Computed values

a-InGaZnO4 (cooling rate 3 K/ps), O atom (bonded to 1 In and 3 Zn; 2.84 Å from the defect) at interstitial H (charge -1; as a hydroxyl; nearest metals Ga at 2.4 Å, Zn at 2.5 Å, Zn at 2.6 Å, In at 2.7 Å and In at 2.8 Å)
functional: r2SCAN meta-GGA
remark: not checked against measurements; a learned potential made the glass; metals trap two of the electrons, and in HSE06 such forms are almost never as stable as charge +1; includes a lasting rearrangement of the glass; without the cell's charged background, about 0.2 eV higher per unit of positive charge; with the core hole its sign may differ
initial-state O 1s binding-energy shift (relative to its element's mean in the defect-free film): 0.35 eV
initial-state O 1s binding-energy shift (relative to the same atom without the defect): -0.02 eV